Calculated properties

breakdown of SiH₃CH₃ already adsorbed on copper (111) into CH₃* and SiH₃* was studied in r²SCAN+rVV10//rev-vdW-DF2 (remark: not checked against measurements), where its reaction energy with each species adsorbed separately equals 0.34 eV. gaseous Se(OH)(OEt) (name: ethoxo(hydroxo)selenium) was studied in ωB97M-V without VV10//ωB97X-D3(BJ) (remark: not checked against measurements), where its mean static electronic polarizability volume α′ equals 9.54 Å^3. A surface Al atom (bonded to 6 Ru and 3 Al, and to Cl of the adsorbate; level with the adsorbate-free surface's top heavy atom; one of 2 alike) beside reacted WCl5 (split into Cl3W (on Al and Ru) and 2 × Cl (on Al and Ru)) on bare RuAl(110) (coverage 1.00 per nm²) was studied in r²SCAN ΔSCF on r²SCAN+rVV10 geometries (remark: its lab check passed, but had no case like this; other products may be lower), where its aluminum 2p3/2 core-electron binding energy shift (ΔCEBE) from the same level in the substrate equals 0.63 eV, its initial-state part of BE(Al 2p3/2) − BE(substrate Al 2p3/2) equals 0.79 eV and its Al 2p3/2 XPS shift due to final-state effects, measured from the substrate's own peak equals -0.16 eV. Within B2GP-PLYP-D3(BJ)//ωB97X-D3(BJ), the gas-phase dissociative ionization e⁻ + SeCl(NMe2) → Se(NMe2) + Cl⁺ + 2 e⁻ (remark: not checked against measurements) is found to have a thermochemical threshold at 0 K of 15.37 eV. the reaction Ta((CH3)3CN)* → TaN* + CH3C(CH3)CH3* on N-terminated ε-TaN(10-11) was studied in r²SCAN+rVV10//rev-vdW-DF2 (remark: the same calculation in rev-vdW-DF2 missed its lab check; a lower path, on which other bonds change too, may exist; the barrier may be too low, as DFT didn't follow the whole path), where its energy barrier for the surface reaction from the adsorbed initial state equals 1.36 eV. The reaction Al-O + HBr → Al-Br + H-O of one molecule with one Al-O bond in Al₂O₃ in non-crystalline form (reaction at one typical 1.91 Å bond, where the attacked Al has 5 O ligands and the departing O binds 4 Al at 91°, 92° and 156° to that bond) was studied in rev-vdW-DF2 on r²SCAN+rVV10 geometries (remark: the same calculation in r2SCAN+rVV10 missed its lab check on reaction energies; a learned potential made the glass; other bonds change too; the search is unsure in glasses with a metal; the molecule falls apart with no barrier; the attacked bond doesn't fully break), where its ΔE_rxn (vs. free molecule + empty glass, negative = favourable) equals 3.28 eV. cation-codoped polar orthorhombic HfO₂ containing Al (3.12% of cation sites) and V (3.12% of cation sites) (fully relaxed, one Hf₃₀AlVO₆₄ special quasirandom structure (SQS), single-domain, x_1 along the long axis and x_3 along P, with P referenced to fluorite) was studied in DFT (LDA) (remark: not checked against measurements), where its d33 equals -2.4 pm/V, its d31 equals -4.8 pm/V, its d32 equals -2.0 pm/V, its d15 equals -3.6 pm/V, its d24 equals 9.3 pm/V and its d33,f piezo coefficient of a clamped thin film (c-axis direction) equals -4.37 pm/V. Within LAK on r²SCAN geometries, an O atom (neighbours Ga at 1.87 Å (which has 4 O), Zn at 1.90 Å (3 O), Zn at 2.01 Å (5 O), Zn at 2.20 Å (5 O); 3.04 Å from the defect) at an O vacancy (charge +1; the missing O was bonded to 4 Zn; nearest metals Zn at 1.8 Å, Zn at 1.9 Å, Zn at 2.0 Å, Zn at 2.4 Å and Zn at 3.1 Å) in amorphous Ga-Zn mixed oxide with a molar Ga-to-Zn ratio of 1:5 (remark: not checked against measurements; a learned potential made the glass; this form is never the stable one in HSE06) is found to have a ¹⁷O isotropic hyperfine coupling constant of -36.1 MHz, a ¹⁷O hyperfine coupling Axx (smallest-magnitude principal value) of -26.1 MHz, a principal ¹⁷O hyperfine coupling constant of intermediate magnitude of -26.4 MHz and a principal value of A(¹⁷O) with the largest magnitude of -55.8 MHz.